Simulation summary

Compound & Symmetry & System & Theory & Result \\
\hline
Ta2Ir5RuSi4 & I4/mmm & - & DFT-HSE06 & V/N 13.6 Å^3/atom \\
B2 TiRu & Pm-3m, #221 & uniaxially strained by +1.5% along [111], zero transverse strain & DFT-r2SCAN & D(E) averaged from about 0.2 eV below to about 0.2 eV above E_F 0.222 states/eV per atom; average band velocity magnitude at E_F 7.311 10⁵ m/s; strain-induced change in total energy 2.927 meV per atom; uniaxial tensile stress (negative in compression) 5.000 GPa \\